* cubic C (Fd-3m, No. 227), Al-vacancy complex, charge 0, spin 1/2, about Cs symmetry, nucleus: C with 4 C at 1.53 to 1.54 Å, 5.17 Å from the atom with the most spin, mean of 2 alike: r²SCAN on HSE06 geometries (remark: in a test radical the isotropic part was over 25% off the all-electron value) carbon-13 contact hyperfine coupling 5.07 MHz, ¹³C anisotropic hyperfine parameter b (A∥ = a + 2b) 1.32 MHz
* 4H-SiC (P63mc), interstitial Ir, 4H polytype, charge 0, spin 1/2, about C1 symmetry, nucleus: C with 4 Si at 1.88 to 1.90 Å, 3.01 Å from the atom with the most spin: DFT-HSE06 carbon-13 contact hyperfine coupling 22.5 MHz, ¹³C anisotropic hyperfine parameter b (A∥ = a + 2b) 2.61 MHz, atomic spin population (Voronoi partitioning) 0.027 electrons, atomic s spin population ρs (PAW sphere) 0.003 electrons, local p-channel spin population (PAW-sphere projection) 0.013 electrons